With RPBE//rev-vdW-DF2, we obtain for the reaction Ru(dmbd)(CO)3(g) + 2 CH3CH2OH(g) → Ru(s) + 2 CH3CHO(g) + 2 CH3CCH(g) + 3 HCHO(g) (dmbd: 2,3-dimethylbutadiene) (remark: this method missed its lab check, putting depositions too far uphill) an electronic reaction energy of 6.40 eV, a reaction free energy with each gas at 1 bar (200 °C) of 2.71 eV, a reaction free energy with each gas at 1 bar (300 °C) of 2.06 eV and a reaction free energy with each gas at 1 bar (400 °C) of 1.41 eV.

With r2SCAN+rVV10//rev-vdW-DF2, we obtain for the reaction Co(CH2CHCH2)(CO)3(g) + 1/2 H2(g) → Co(s) + CH3CHCH2(g) + 3 CO(g) (remark: this method missed its lab check, putting depositions too far uphill) an electronic reaction energy of 1.96 eV, a reaction free energy with each gas at 1 bar (200 °C) of 0.04 eV, a reaction free energy with each gas at 1 bar (300 °C) of -0.33 eV and a reaction free energy with each gas at 1 bar (400 °C) of -0.70 eV.

With rev-vdW-DF2, we obtain for the reaction Cu(hfac)2(g) + 21/8 O2(g) → Cu(s) + 5/2 CF4(g) + 7/4 CO2(g) + 23/4 CO(g) + 2 HF(g) (hfac: hexafluoroacetylacetonate) (remark: this method missed its lab check, putting depositions too far uphill) an electronic reaction energy of -7.71 eV, a reaction free energy with each gas at 1 bar (200 °C) of -14.46 eV, a reaction free energy with each gas at 1 bar (300 °C) of -15.75 eV and a reaction free energy with each gas at 1 bar (400 °C) of -17.03 eV.

With r2SCAN+rVV10//rev-vdW-DF2, we obtain for the reaction WOF4(g) + 3 HCOOH(g) → W(s) + 3 CO2(g) + H2O(g) + 4 HF(g) (remark: this method missed its lab check, putting depositions too far uphill) an electronic reaction energy of 2.30 eV, a reaction free energy with each gas at 1 bar (200 °C) of -0.26 eV, a reaction free energy with each gas at 1 bar (300 °C) of -0.76 eV and a reaction free energy with each gas at 1 bar (400 °C) of -1.27 eV.

Calculations on the deposition of MoSi2(s) from MoCl4(g) and 10/3 SiH3N(CH3)2(g) releasing 4/3 SiCl3N(CH3)2(g), 2 CH3NCH2(g) and 6 H2(g) with RPBE//rev-vdW-DF2 (remark: this method missed its lab check, putting depositions too far uphill) yield an electronic reaction energy of -1.42 eV, a reaction free energy with each gas at 1 bar (200 °C) of -4.37 eV, a reaction free energy with each gas at 1 bar (300 °C) of -4.88 eV and a reaction free energy with each gas at 1 bar (400 °C) of -5.41 eV.

Calculations on the reaction Ni(acac)2(g) + 4/3 Al(CH3)3(g) → Ni(s) + 4/3 Al(acac)(CH3)2(g) + 2/3 CH3C(CH2)OH(g) + 7/6 C2H4(g) + 1/3 CO2(g) (acac: acetylacetonate) with r2SCAN+rVV10//rev-vdW-DF2 (remark: this method missed its lab check, putting depositions too far uphill) yield an electronic reaction energy of -1.85 eV, a reaction free energy with each gas at 1 bar (200 °C) of -2.61 eV, a reaction free energy with each gas at 1 bar (300 °C) of -2.77 eV and a reaction free energy with each gas at 1 bar (400 °C) of -2.92 eV.